First-principles data

optB86b-vdW on r²SCAN geometries gives a Mg dopant on an Al site in CuAl₂ (space group No. 140) (remark: not checked against measurements) a solution energy of Mg relative to bulk Mg and bulk Al of 0.15 eV.

r²SCAN gives a-SiOC with 9% C and no H, with a single Ga interstitial (defect charge +3, EF at mid-gap, mean over cells (lowest-energy site in each)) (remark: not checked against measurements; the glass is a bond-switching model) a solution energy referenced to bulk Ga of 6.08 eV and an incorporation energy relative to an isolated Ga atom of 3.24 eV.

optB86b-vdW on r²SCAN geometries gives Pt on Si's site in MoSi2 (space group I4/mmm) (rich limits set by the pure elements or spontaneous vacancies, ignoring other compounds) (remark: not checked against measurements; may not be converged with the cell's size) a solution energy of Pt under Mo-rich conditions, relative to bulk Pt of 1.41 eV and a solution energy of Pt under Si-rich conditions, relative to bulk Pt of 2.10 eV.

rev-vdW-DF2 on r²SCAN+rVV10 geometries predicts that one CO molecule in phosphosilicate glass (P/Si molar ratio 0.125, simulated as Si₃₂P₄O₇₄) (lowest-energy solute site in one amorphous cell, centred 2.93 Å from the nearest atom of the solute-free host, minimum solute–host separation r(C–O) = 2.82 Å) (remark: not checked against measurements; the glass is a bond-switching model) has a solution energy (relative to the free gas, negative if bound) of -0.25 eV.

RPBE on rescaled r²SCAN geometries gives Cl trapped at a vacancy of Al in OsAl (space group Pm-3m) (Cl next to 4 Al and 3 Os, one Os atom moved from its own site to a site of Al, including the vacancy's formation, Cl taken from HCl with release of H2, removed Al referred to the pure element) (remark: not checked against measurements) a solution energy without ZPE correction of 5.60 eV and a heat of solution with the ZPE correction calculated in r2SCAN of 5.59 eV.

RPBE on rescaled r²SCAN geometries predicts that H at a vacancy trap on the Ta sublattice of Ta₂AlC (space group No. 194) (H neighboring 1 Al and 2 Ta, vacancy creation included, reference states: H₂(g) for added H, elemental tantalum for removed Ta) (remark: not checked against measurements) has a solution energy without ZPE correction of 3.24 eV and a heat of solution with the ZPE correction calculated in r2SCAN of 3.33 eV.

DD-PBE0 on r²SCAN geometries gives Ir_i in amorphous HfSiO₄ (defect charge +2, EF at mid-gap, mean over cells (lowest-energy site in each)) (remark: not checked against measurements; a learned potential made the glass) an incorporation energy relative to an isolated Ir atom of -3.02 eV.

PBEsol on r²SCAN geometries gives ruthenium interstitial in hydrogenated silicon nitride glass (SiN:H), 20 at.% hydrogen (defect charge +3, EF at mid-gap, mean over cells (lowest-energy site in each)) (remark: not checked against measurements; the glass is a bond-switching model; charge or spin leaves the guest in some cells; an electronic state is unsure; the guest binds to a flaw of the glass in some cells) a solution energy referenced to bulk Ru of 6.27 eV and an incorporation energy relative to an isolated Ru atom of -1.50 eV.